Calculated properties

rev-vdW-DF2 gives Ti(N(CH3)2)Cl2 adsorbed on Si-terminated C54-TiSi2(111) precovered with 17.6 Si per nm² (slab cell with a surface area of 1.36 nm²) (remark: the surface itself rearranges; the layer rearranges into a lower form than its reference; the layer has a lower arrangement that the search missed; the search may have missed a lower arrangement of the layer) a shortest Ti-Si distance (adsorbate Ti, surface Si) of 2.60 angstrom, a shortest N-Si distance (adsorbate N, surface Si) of 1.84 angstrom, a r(Ti–N) within the adsorbate of 2.23 angstrom, a r(C–N) within the adsorbate of 1.49 angstrom and a length of the longest Ti-Cl bond within the adsorbed species of 2.28 angstrom.